Simulation summary

A Br atom (in Br3Hf; bonded to Hf) of the adsorbed product of the step O-H* + HfBr4 → O-HfBr3* + HBr on HfO₂(-111) (monoclinic, hydroxylated, 2.3 terminal OH nm⁻² + 2.3 bridging OH nm⁻²) (areal coverage of 0.76 per square nanometer) was studied in r2SCAN+rVV10 (remark: the product may have lower forms), where its d(Br–Hf) equals 2.51 Å and its perpendicular height above the outermost heavy atom of the adsorbate-free substrate equals 2.7 Å.
A Br atom (bonded to Hf, and to 2 Mo of the surface; one of 2 alike) of intact adsorbed HfBr4 on Mo(110), with half a layer of O in threefold hollows (2×1) (coverage 0.89 per nm²) was studied in r2SCAN+rVV10 (remark: partly dissociated, with a bond stretched by over 18%), where its d(Br–Hf) equals 2.96 Å, its minimum Br–Mo bond distance to the substrate equals 2.73 Å, its maximum bond length r_max(Br–Mo_surf) equals 2.91 Å and its perpendicular height above the outermost heavy atom of the adsorbate-free substrate equals 1.3 Å.